At the rev-vdW-DF2 level, the band of the antisymmetric Ru-C stretch of C bonded to O and Ru (one mode per cell) at the reacting site after the step O-Ru(C5H5)(CO)2* + H2O → O-Ru(OH)(CO)2* + CpH (earlier: RuCpEt(CO)2 binds at O-H and loses Et as C2H6) on α-cristobalite SiO2(101) with 4.9 single silanols per nm² (1.6 nm² cell) (remark: the product may have lower forms) shows an average length of the stretching bonds of 1.832 Å.